Compound  Symmetry  Theory  Result
KNpO2(CO3)  P6_3/mmc, No. 194  r²SCAN+U  largest spin moment within a sphere 1.55 μB
NaAgCdSe2  P3m1, No. 156  r²SCAN+rVV10  formation energy -0.72 eV per atom
Ti5Mo4In  P4/mmm, No. 123  r²SCAN  colour CIELAB (L*) 77; colour CIELAB (a*) 1; colour CIELAB (b*) 0.00; colour CIELAB (C*) 1
Sr2Pd  C2/m, No. 12  r²SCAN+rVV10  colour CIELAB (L*) 77; colour CIELAB (a*) 3; colour CIELAB (b*) 12; colour CIELAB (C*) 12
HfPd4Pt3  Immm, No. 71  r²SCAN  width of hyperbolic range 0.00 eV; mean interband ε2 from 800 to 2500 nm 49
Ti4ZnC2As  P-6m2, No. 187  r²SCAN  plasma frequency 3.57 eV; rms Fermi velocity 3.01 ×10⁵ m/s; resistivity times mean free path 13.0 ×10⁻¹⁶ Ω m²; lowest plasma frequency 2.07 eV; highest plasma frequency 4.12 eV; resistivity times mean free path along best axis 10.2 ×10⁻¹⁶ Ω m²
Fe2IrGa  P4/mmm, No. 123  r²SCAN  interband ε2 (0.5 eV) 50; interband ε2 (0.75 eV) 35; interband ε2 (1 eV) 33; interband ε2 (1.25 eV) 38; interband ε2 (1.5 eV) 35; interband ε2 (2 eV) 26
TiPt9Cu2  P4/mmm, No. 123  r²SCAN  shear modulus 83.4 GPa; Young's modulus 225 GPa; Poisson ratio 0.35; density 18.3 g/cm³; hydrostatic bulk modulus 247 GPa; universal anisotropy index 0.32
Fe2NbV3(PO4)6  P1, No. 1  r²SCAN+U shifted to the HSE06 gap  calculated onset above band gap 0.07 eV; onset of direct absorption at 10 per μm 4.75 eV; direct absorption at 589 nm 0.00 per μm; efficiency of an ideal solar cell 0.5 μm thick by direct absorption 8.3 %
YAuO2  P6_3/mmc, No. 194  r²SCAN  electrons per atom (filled shells, Y 4d) 1.2; band centre from the valence band top (filled shells, Y 4d) -3.51 eV; electrons per atom (filled shells, Au 5d) 9.5; band centre from the valence band top (filled shells, Au 5d) -2.18 eV; electrons per atom (filled shells, O 2p) 5.0; band centre from the valence band top (filled shells, O 2p) -3.24 eV
SnIrS3  P2_1/m, No. 11  r²SCAN+rVV10  colour CIELAB (L*) 70; colour CIELAB (a*) 5; colour CIELAB (b*) 5; colour CIELAB (C*) 7
Na3BiCl6  R-3, No. 148  r²SCAN+rVV10  quadrupole coupling size (Cl) 18.1 MHz; highest NQR line (Cl) 9.07 MHz